BaSrBiNbO6 (space group P222) by r²SCAN with spin–orbit coupling => r2SCAN-calculated gap including spin-orbit effects 2.25 eV
La5CoBi2 (space group Pbam) by r²SCAN+rVV10 => reflectivity for light of wavelength 450 nm 43 %, reflectivity for light of wavelength 550 nm 43 %, reflectivity for light of wavelength 633 nm 44 %, reflectivity for light of wavelength 650 nm 44 %
Ba2IrAgN (space group P4/mmm) by r²SCAN+rVV10 => nitrogen electric field gradient (Vzz) -4.32 ×10²¹ V/m², ηQ(N) 0.00, N quadrupolar coupling constant CQ (absolute value) 2.13 MHz, highest zero-field quadrupole resonance frequency of the N nuclei 1.60 MHz
Ca6MgAg (space group I4/mmm) by r2SCAN meta-GGA => unscreened Drude plasma energy 4.13 eV, lowest plasmon excitation energy 9.27 eV, negative of the ratio of the real to the imaginary part of the permittivity at 633 nm 2.1, solar absorptance αs (opaque) 26 %, VLT (10 nm film) 63 %, bandwidth of hyperbolic dispersion 0.00 eV
Sr2Rh2Ir (space group Immm) by r2SCAN meta-GGA => absolute local spin moment on Rh including SOC 0.52 μ_B, absolute local spin moment on Ir including SOC 0.47 μ_B
LaFe4Al (space group Cmmm) by r2SCAN meta-GGA => average QTAIM atomic volume of La 21.0 Å^3, average QTAIM atomic volume of Fe 15.9 Å^3, average QTAIM atomic volume of Al 13.5 Å^3
La2Pd3ZnSi4 (space group P-4m2) by r2SCAN meta-GGA => bulk resistivity times mean free path along the axis where the product is largest 38.6 ×10⁻¹⁶ Ω m²
Mg2Au5Zn (space group Pbam) by r2SCAN meta-GGA => color coordinate L* 90, a* coordinate in CIELAB color space 0.00, yellowness (b*) 2, C* value in CIELAB color space 2